Computed values

Task: estimate the HSE06 hybrid DFT result for CaCrO2I (C2/m).
Answer: max abs(m) in Cr atomic spheres 2.34 μ_B